Calculated properties

compound & space group & system & functional & change of the cell's net moment with one O atom added [μB] \\
\hline
dizirconium silicide (Zr$_2$Si) & #140 & O at an interstitial site (O$_{\mathrm{i}}$) & r²SCAN & 0.00 \\